non-crystalline HfOF2, top Hf atom (originally bonded to 6 F) carrying 3 I (the surface has 3 F fewer), 1.39 nm² cell
functional: r2SCAN+rVV10
remark: a state may be metastable; one site of one small amorphous model
atomic charge of Hf from Bader analysis: 2.48 e
total net charge on the ligands (Bader): -1.52 e
distance the Hf atom is displaced outwards: 0.62 Å
shortest Hf–surface bond length: 2.04 Å
number of bonds still linking the Hf atom to the surface: 3

trigonal yttrium oxide fluoride, interstitial Au atom
functional: DFT-HSE06
remark: a lower state may be missing; the guest may have taken a host atom's site; a further charge may be stable; this method missed its lab check
lowest stable charge state q: -1 e

transition state for the protolysis reaction IrF6 + (CH3)2NNH2 → Ir(CH3N(CH3)NH)F5 + HF in the gas phase, doublet path
functional: ωB97X-D3(BJ)
H-F distance (forming bond): 1.31 Å
Mayer bond order (MBO) of the H–F bond being formed: 0.33

HfO2 (Pca21), Ta on Hf's site next to interstitial H, charge -3, spin 1/2, about C1 symmetry
functional: PBEsol on HSE06 geometries
remark: the electron may be partly the host's own
N↑ − N↓ summed over all H atoms: 0.07 electrons
N↑ − N↓ summed over all Hf atoms: 0.13 electrons
N↑ − N↓ summed over all O atoms: 0.26 electrons
N↑ − N↓ summed over all Ta atoms: 0.54 electrons